When a Co atom occupying a Ni lattice site (CoNi) (site 5 of 5) in Ni$_{6}$FeMn (P4/mmm) (Co doping level: 4.17%) is calculated with DFT (PBEsol), the lattice parameter a is 3.491 Å, the lattice constant c is 14.05 Å, the mean distance between the dopant and its 12 nearest neighbours is 2.467 Å and the lattice volume change on a per-atom basis is -0.152 %.
When AuLa$_{2}$ (Pnma) is calculated with HSE06 hybrid DFT, the N(E) within ~0.4 eV of E$_{F}$ is 0.740 states/eV per atom.
When Y3GaSe6 (Cmc21) is calculated with DFT (PBEsol), the average volume per atom is 25.2 A^3/atom.
When a lanthanum yttrium oxide(10$\bar{1}$1) slab (P6/mmm) (16.2-Å-thick slab) is calculated with r2SCAN meta-GGA, the surface energy γ is 0.78 J m⁻².
We ran DFT (PBEsol) on a SnPd$_{8}$Pt$_{2}$(001) slab (C2/m) (11.9-Å-thick slab) and found that its surface energy γ is 2.23 J m⁻².
When a neutral Zr-on-Hf antisite in HfZrSnN (P-6m2) (32-atom cell) is calculated with r2SCAN+rVV10+SOC, the N(E) within ~0.4 eV of E$_{F}$ is 0.421 states/eV per atom.
When a neutral missing Zn atom (VZn) (site 2 of 2) in InZn$_{3}$Ca$_{4}$ (I4/mmm) (32-atom cell, μ$_{i}$ = μ$_{i}$(pure element)) is calculated with HSE06 hybrid DFT (remark: doubtful: it includes the strain energy of another functional's geometry), the formation energy is 0.83 eV.
We ran r2SCAN meta-GGA on a Ti atom occupying a Bi lattice site (TiBi) in Al$_{2}$BiLaO$_{6}$ (Imm2) (1/4 substitution) and found that its energy of substitution is -3.27 eV.